{"formula": "NaCl-type PrBi", "xc": "r2SCAN+rVV10", "permittivity at 633 nm (ε1)": 9.0, "permittivity at 633 nm (ε2)": 12}
{"formula": "F6 Ga1 Li1 Ra1", "sg": "P312", "xc": "r2SCAN", "highest NQR line (Ga) [MHz]": 0.991, "field gradient Vzz (F) [×10²¹ V/m²]": 7.81, "field gradient's asymmetry (F)": 0.06}
{"formula": "CsLaZnTe3", "sg": "Cmcm", "xc": "r2SCAN+rVV10", "distance to the next valence band [eV]": 0.00}
{"formula": "CaYPt4Sn2", "sg": "P-6m2", "xc": "r2SCAN", "volume [Å³/atom]": 20.3}
{"formula": "O12 Ti3 Y4", "sg": "P-1", "xc": "r2SCAN", "shear modulus [GPa]": 60.2, "Young's modulus [GPa]": 158, "Poisson ratio": 0.31, "density [g/cm³]": 4.79, "hydrostatic bulk modulus [GPa]": 138, "universal anisotropy index": 0.41}
{"formula": "Mg2 S3 Sc1", "sg": "P-3m1", "xc": "r2SCAN", "absorption of a small sphere in water (400 to 700 nm) [μm²/μm³]": 3.3, "absorption of a small sphere in water (700 to 1350 nm) [μm²/μm³]": 19}
{"formula": "Al2 Cu1 Zr2", "sg": "C2/m", "xc": "r2SCAN", "nearest neighbours (Cu–Al) [Å]": 2.39, "nearest neighbours (Zr–Al) [Å]": 2.80}
{"formula": "Ga2 In3 Mg4", "sg": "C2/m", "xc": "r2SCAN", "width of hyperbolic range [eV]": 0.00, "mean interband ε2 from 800 to 2500 nm": 68}